Task: estimate the HSE06 result for the (11-20) surface plane of Al3 Ga1 N2 P2 [P3m1] (8.7 Å thick layer).
Answer: theoretical minimum direct band gap 1.876 eV

Q: What does HISS give for Ta2W2O11 [R-3m]?
A: The theoretical band-gap energy is 5.1 eV.

Q: What does HSEsol give for a Pd atom occupying a Co lattice site (Pd_Co) in Co1 In5 La1 [P4/mmm] (substituted fraction x = 1/4)?
A: The near-Fermi-level density of states (DOS, window half-width ≈ 0.4 eV) is 0.365 states/eV per atom.

Q: What does PBEsol give for the (100) surface plane of La1 O2 [Immm] (11.1 Å thick layer)?
A: The γ_surf is 1.2 J m⁻².

Q: What does r2SCAN give for the (100) surface plane of Ag1 Al1 Cu2 [Pmmn] (8.6 Å thick layer)?
A: The near-Fermi-level density of states (DOS, window half-width ≈ 0.2 eV) is 0.362 states/eV per atom.

Task: estimate the optB88-vdW result for a Ta atom occupying a Sc lattice site (Ta_Sc) in Ni1 Sc1 Zn4 [Pmma] (substituted fraction x = 1/4) (remark: doubtful: it includes the strain energy of another functional's geometry).
Answer: substitutional energy 1.9 eV

Task: estimate the HISS result for Sb4 Se3 Te3 [Immm].
Answer: theoretical band-gap energy 0.0 eV
As measured, Sb2Se1.5Te1.5 (alloy) has an optical gap of 0.09 eV (optical properties).

Q: What does M08-SO give for a Be atom occupying a Si lattice site (Be_Si) in Mg2 O4 Si1 [P-3m1] (substituted fraction x = 1/6)?
A: The theoretical HOMO-LUMO energy gap ΔEHL is 4.444 eV, the net spin magnetic moment per cell is 2 μB and the largest local magnetic moment (spin contribution) is 0.538 μB.

Q: What does PBEsol give for the (010) surface plane of Al1 As1 Ga2 Se3 [Cm] (5.8 Å thick layer) (remark: doubtful: the cell's symmetry or starting geometry may have kept it from a lower structure)?
A: The E_vac − E_VBM is 4.9 eV.

Task: estimate the GAM result for Ag7 Sn3 [C2/m].
Answer: near-Fermi-level density of states (DOS, window half-width ≈ 0.4 eV) 0.333 states/eV per atom

Task: estimate the GW (G0W0@r2SCAN) result for neutral antisite Mg on the Zn sublattice (Mg_Zn) in Mg1 S1 Se1 Zn1 [P6_3mc] (32-atom supercell).
Answer: theoretical largest gap near EF 3.669 eV and theoretical HOMO-LUMO energy gap ΔEHL 3.669 eV

Q: What does r2SCAN give for a Mo atom occupying a Ti lattice site (Mo_Ti) in Cu1 Ni4 Ti1 [F-43m] (substituted fraction x = 1/4)?
A: The near-Fermi-level density of states (DOS, window half-width ≈ 0.4 eV) is 0.734 states/eV per atom.

Task: estimate the LDA result for neutral interstitial Bi (Bi_i) in Bi2 Ca1 Sn2 [Cmcm] (30-atom host supercell, chemical potentials taken from the elemental phases) (remark: doubtful: it includes the strain energy of another functional's geometry).
Answer: defect formation enthalpy ΔHf 0.2 eV

Task: estimate the PBEsol result for a neutral B monovacancy (V_B) (site 1 of 4) in B4 In1 N4 P1 [R3m] (40-atom supercell).
Answer: near-Fermi-level density of states (DOS, window half-width ≈ 0.4 eV) 0.156 states/eV per atom

Q: What does PBEsol give for Sc4RhPd2Ag [R-3m]?
A: The formation enthalpy is -0.8 eV/atom.

Task: estimate the HSE06 result for Pt substituting for Cu in ScNiCu [I4mm] (1 in 9).
Answer: near-Fermi-level density of states (DOS, window half-width ≈ 0.4 eV) 0.500 states/eV per atom